First-principles data

## W at the (11-23)[1-100] symmetric tilt grain boundary in hcp Ru, substituting for Ru, 3.63 solute atoms per nm²
r2SCAN results
minimum W-Ru internuclear distance: 2.64 Å
W solute Bader net charge: 0.86 e
dilation normal to the GB plane relative to the clean GB: 0.04 Å